Simulation summary

## WNi4Al3 [I4/mmm]
r2SCAN meta-GGA results
computed band gap: 0.00 eV